compound, case, functional, remark, result
a single Rh adatom at an A step (with a square microfacet) of Hf(0001), -, transition-state theory on r²SCAN+rVV10 with PBEsol's prefactor, "this method missed its lab check on barriers; the slab's magnetism may be an artefact; the prefactor is assumed, and may be tenfold off", exchange rate per path for step descent at 25 °C 0.040 s⁻¹; exchange rate per path for step descent at 100 °C 25 s⁻¹; exchange rate per path for step descent at 250 °C 38000 s⁻¹; exchange rate per path for step descent at 400 °C 2.2e+06 s⁻¹
amorphous InGaZnO4, "O vacancy holding one H (charge 0; as H on metal; the missing O was bonded to 2 In and 1 Zn; nearest metals In at 2.0 Å, In at 2.0 Å, Zn at 2.2 Å, Ga at 2.9 Å and Ga at 3.0 Å)", HSE06 on r²SCAN geometries, not checked against measurements; a learned potential made the glass; it may ionize in a larger cell; this form is never the stable one in HSE06, "overall ESR hyperfine broadening from In, Ga and H nuclei (standard deviation σ) 313.5 mT; standard deviation σ of the entire In, Ga and H hyperfine pattern in ESR after removing the nucleus with the largest contribution 147.3 mT; spin-density participation ratio normalised to a cell of about 170 atoms 0.051"
diffusion of the interstitial B along the coincidence interface of tetragonal WSi2(110) with Ti-terminated TiN(111), "matched at 4:9 surface cells, rotated by 0.2°, TiN strained by 1.2% and 0.4%", RPBE, the same calculation in r2SCAN missed its lab check; an idealized interface, defect segregation energy with respect to bulk WSi2 (negative = bound) -2.12 eV
Ta at the Σ17 (410)[001] symmetric tilt CSL boundary in fcc Cu, "substituting for Cu, 3.79 solute atoms per nm²", DFT-r2SCAN, -, "shortest Ta-Cu contact 2.65 angstrom; Q_Bader of solute Ta 1.31 e; Δδ_n (normal expansion, relative to clean GB) 0.05 angstrom"